{"formula": "BaNiC₂", "sg": "I4̄m2, #119", "xc": "HSE06", "theoretical energy band gap [eV]": 1.08}